| Crystal | Symmetry | System | Method | Isotropic surface stress f (tensile positive) [N/m] |
|---|---|---|---|---|
| Zr8C3N2 | C2/m | (001) surface, ending in half a plane of C over 4 Zr | r2SCAN | 1.2 |
| (0 0 1) monoclinic Si₄Ti₃Y₂ surface | P2₁/c | outermost layer half a layer of Ti, subsurface Y | r2SCAN | 1.3 |
| rock-salt YBi | Fm-3m | (110) surface, ending in YBi over YBi | r2SCAN+rVV10 | 1.2 |
| (1 3 1) monoclinic HfN₆Zr₅ surface | C2/m | outermost layer HfN6Zr5, subsurface HfN6Zr5 | r2SCAN | 4.1 |
| (0001) trigonal BaO₆PtTa surface | P312 | outermost layer half a layer of Ba, subsurface 3 O | r2SCAN | -0.6 |
| (1 0 1) tetragonal GdP₂Ru₂ surface | I4/mmm | outermost layer P, subsurface Ru | r2SCAN | 1.3 |
| BeSe | P42/mnm | (100) surface, ending in Be over Se | r2SCAN | 0.6 |
| PbSe2 | C2/m | (10-1) surface, ending in Se over Se and Pb | r2SCAN+rVV10 | 0.6 |
| (4 0 -1) monoclinic Au₃Sb₂Sn₂ surface | C2/m | outermost layer Sn, subsurface Au | r2SCAN+rVV10 | 1.0 |
| Ce4Ni6Al23 | C2/m | (001) surface, ending in 2 Al over Al | r2SCAN | 2.6 |
| (10-11) trigonal Ag₂CuPt₃ surface | P-3m1 | outermost layer half a layer of Cu, subsurface Pt | r2SCAN | 2.1 |
| (1 0 1) ThCr2Si2-type BaP₂Zn₂ surface | - | outermost layer P, subsurface Zn | r2SCAN | 0.2 |
| TmNiGa2 | Cmcm | (001) surface, ending in Ga over TmNi | r2SCAN | 1.6 |
| La3IrAl3Si2 | P-62m | (10-10) surface, ending in La over Si | r2SCAN | 0.5 |
| (0 1 0) orthorhombic Fe₄MnSi₃ surface | Amm2 | outermost layer 2 Si, subsurface 2 Fe | r2SCAN | 2.6 |
| (1 1 0) tetragonal O₃PbTe surface | P4₁ | outermost layer half a layer of Pb₂Te₂, subsurface O | r2SCAN | 0.4 |
| (1 -1 0) triclinic La(H₂PO₂)₃·H₂O surface | P-1 | outermost layer H, subsurface H₂O, PO, 2 H, O, PO, H, LaP and 2 O | r2SCAN+rVV10 | 0.2 |
| B2 YZn | Pm-3m | (110) surface, ending in YZn over YZn | r2SCAN | 1.1 |
| EuPdCd | Pnma | (001) surface, ending in Cd over Pd | r2SCAN | 0.7 |
| (1 0 0) tetragonal SbSmTe surface | P4/nmm | outermost layer half a layer of SbSmTe, subsurface SbSmTe | r2SCAN+rVV10 | 0.9 |
| (0 0 1) tetragonal NdNi₂Si₂ surface | I4/mmm | outermost layer half a layer of Nd, subsurface Si | r2SCAN | 1.3 |
| (1 1 0) monoclinic Ca₅Rh₂ surface | C2/c | outermost layer Ca, subsurface Rh | r2SCAN | 0.0 |
| Ca3Ag2In4 | C2/m | (20-1) surface, ending in half a plane of Ca over Ag | r2SCAN | 0.3 |
| FeNi3 | P63/mmc | (10-10) surface, ending in FeNi over 2 Ni | r2SCAN | 1.3 |
| (0 1 0) orthorhombic In₂PdYb surface | Cmcm | outermost layer Yb, subsurface 2 In | r2SCAN | 0.5 |
| InSiTe3 | P-31m | (10-13) surface, ending in Te over Te, SiTe, In, Te and Te | r2SCAN+rVV10 | 0.2 |
| (1 0 0) orthorhombic Mg₂N₃Ta surface | Cmc2₁ | outermost layer Mg, subsurface N | r2SCAN | -0.3 |
| Ca2Pd6Ge | C2/m | (001) surface, ending in 3 Pd over Ca | r2SCAN | 1.1 |
| Y3HfRh4 | P4/mmm | (100) surface, ending in half a plane of Rh over Y3Hf | r2SCAN | -0.5 |
| (11-20) hexagonal Ba₃C₃N₃Rh surface | P6₃/m | outermost layer N (out of BaN), subsurface Ba, CN, Ba (out of BaN) and BaCN | r2SCAN | 0.6 |
| MgNb3O8 | Cm | (010) surface, ending in MgNb3O8 over MgNb3O8 | r2SCAN | 2.1 |
| Ba3IrO5 | Immm | (001) surface, ending in Ba over 2 O | r2SCAN | 0.4 |